In experiments on MgTi2O5 (Cmcm) at ambient pressure, the band gap is 3.6 eV (298 K). Within hybrid DFT (HSE06), pseudobrookite-type magnesium dititanate (at a pressure of 5 GPa) is found to have a calculated energy gap of 4.43 eV.

Sn₂GeSe₃ (P3̄m1) (under biaxial strain of -2.25% in the (0001) plane) was studied in MACE-MPA-0 (machine-learned potential), where its cell volume per atom equals 25.4 Å³ per atom.

In experiments on unstrained ZnTe (sphalerite, F-43m), the static permittivity is 9.67. Within DFT (PBEsol), hexagonal zinc telluride (P6₃mc) (+3% biaxial strain in (0001), no Poisson relaxation) (remark: doubtful) is found to have a static k value of 12.0.

Within PET-MAD-S 1.6 (machine-learned potential), Zn₂PdAl (F4̄3m) is found to have a frequency of the lowest Γ-point optical mode (negative values denote imaginary frequencies) of 99.34 cm-1.